## cubic intermetallic MnPtNiSn (F$\bar{4}$3m, cubic), at 4 GPa
DFT-PBEsol results
lattice constant a: 6.144 Å
density: 12.24 g/cm³
mean distance to the nearest neighbour: 2.660 Å
mean distance from the Sn site to its 8 nearest neighbours: 2.660 Å

## tetragonal intermetallic MnNi$_2$Al$_3$ (P4/mmm, tetragonal)
DFT-HSE06 results
remark: doubtful: the cell isn't fully relaxed
magnetic moment: 0.01 μB per atom

## cubic dimagnesium carbide (Fm$\bar{3}$m, cubic)
DFT-PBEsol results
bulk modulus: 96 GPa
measured: bulk modulus 87 GPa (cubic)

## RbBeAs (P63/mmc), on the lattice of RbBeP
PET-OMAD-S (machine-learned potential) results
bulk modulus: 53 GPa

## DyTlSe2 (R-3m)
DFT-PBEsol results
volume: 27.7 Å³ per atom

## trigonal Fe$_9$Al$_3$O$_2$ (iron aluminum oxide) (P$\bar{3}$m1, trigonal)
DFT-PBEsol results
density: 6.730 g/cm³
mean distance to the nearest neighbour: 2.060 Å
lattice constant a: 5.230 Å
lattice constant c: 6.411 Å
mean distance from the Fe site to its first shell of neighbours: 1.906 Å

## rock salt hafnium nitride
DFT-HSE06 results
bulk modulus: 287 GPa
measured: bulk modulus 306 GPa (rock salt, from single-crystal elastic constants)

## cubic intermetallic Ta$_7$Ir (Im$\bar{3}$m, cubic)
HSE12s results
calculated band gap: 0.00 eV

## TiN (Pm-3m)
SCAN+rVV10 results
formation energy: -0.93 eV per atom
measured: TiN (Fm-3m): formation enthalpy -336.07 kJ/mol (298 K)

## orthorhombic Sr$_4$Co$_6$WO$_{16}$ (strontium cobalt tungsten oxide) (Fmm2, orthorhombic)
DFT-r2SCAN results
magnetic moment: 0.00 μB per atom

## cubic Pb$_2$CdSeO$_6$ (Fm$\bar{3}$m, cubic)
SevenNet-0 (machine-learned potential) results
lowest optical phonon at the zone centre (negative if imaginary): -182.4 cm⁻¹

## orthorhombic intermetallic TaCo (Immm, orthorhombic)
LDA (VWN) results
remark: doubtful: it includes the strain energy of another functional's geometry
energy relative to the Pnma structure: 56.97 meV/atom

## orthorhombic tungsten mononitride (Pnma, orthorhombic)
mBEEF results
density of states within about 0.2 eV of the Fermi level: 0.409 states/eV per atom

## tetragonal intermetallic Sc$_4$TiCd$_5$ (P4/mmm, tetragonal), -0.5% biaxial strain in the (110) plane
PET-OMat-S (machine-learned potential) results
volume: 21.4 Å³ per atom

## hexagonal intermetallic Hf$_3$Zr$_3$CoBi$_2$ (P$\bar{6}$2m, hexagonal), +1% biaxial strain in the (0001) plane
PET-MAD-S 1.6 (machine-learned potential) results
energy relative to the unstrained cell: 2.599 meV/atom
mean in-plane stress, positive in tension: 1.893 GPa

## triclinic CaGe$_2$O$_5$
DFT-r2SCAN results
calculated band gap: 3.36 eV

## Sc8Ru2ZnHg (I4/mmm)
PET-OMat-S (machine-learned potential) results
lowest optical phonon at the zone centre (negative if imaginary): 58.18 cm⁻¹

## trigonal TiCrAlC (titanium chromium aluminum carbide) (P$\bar{3}$m1, trigonal)
rSCAN results
density of states within about 0.2 eV of the Fermi level: 0.421 states/eV per atom

## LaYNi2Ge4 (Amm2), +1.5% biaxial strain in the (001) plane
N12 results
density of states within about 0.2 eV of the Fermi level: 0.475 states/eV per atom

## SiNH6F (R3m)
MACE-MPA-0+D3(BJ) (machine-learned potential) results
volume: 10.1 Å³ per atom

## Hf2TiSSe5 (P3m1), +1.5% biaxial strain in the (0001) plane, other dimensions held
rev-vdW-DF2 results
density of states within about 0.2 eV of the Fermi level: 0.129 states/eV per atom
energy relative to the unstrained cell: 4.159 meV/atom
mean in-plane stress, positive in tension: 1.982 GPa

## cubic intermetallic TiMoMn$_4$ (F$\bar{4}$3m, cubic), -1.6% biaxial strain in the (001) plane
v2-sregTM results
remark: doubtful: the average over energy may be far from the value at the Fermi level itself, and can even change the other way
density of states within about 0.2 eV of the Fermi level: 1.467 states/eV per atom

## hexagonal CdWN$_2$ (cadmium tungsten nitride) (P6$_3$/mmc, hexagonal)
r2SCAN+SOC results
density of states within about 0.2 eV of the Fermi level: 0.096 states/eV per atom

## Sr2CaB2Se6 (C2/m), on the lattice of Ba2CaB2Se6
DFT-r2SCAN results
electron effective mass: 0.97 electron masses

## CuAl2-type dichromium boride, +1% uniaxial strain along [001]
PBEsol+DMFT results
largest lasting moment of a d shell in the paramagnet: 0.211 μB
largest instantaneous moment of a d shell: 1.914 μB
mass enhancement of the quasiparticles: 1.249

## Ta2Cr (I4/mmm)
MACE-MPA-0 (machine-learned potential) results
volume: 16.0 Å³ per atom

## orthorhombic Sr$_3$In$_2$SnGe (strontium indium tin germanide) (Imm2, orthorhombic)
optB88-vdW results
calculated band gap: 0.00 eV

## LuAlSi2 (P-3m1)
HISS results
calculated band gap: 0.00 eV

## trigonal intermetallic VWZn (P3m1, trigonal), -2% biaxial strain in the (11-20) plane
DFT-PBEsol results
calculated band gap: 0.00 eV

## rhombohedral LuAlB$_2$O$_6$ (R$\bar{3}$, rhombohedral), +2.4% biaxial strain in the (0001) plane
DFT-HSE06 results
calculated band gap: 7.55 eV

## LiCd2GaS4 (I-4), +1.5% biaxial strain in the (001) plane
DFT-PBEsol results
volume: 22.4 Å³ per atom

## ZrSnS$_2$Se$_2$, atomically thin sheet, -0.5% biaxial strain in its plane
DFT-r2SCAN results
remark: doubtful
electron affinity: 6.24 eV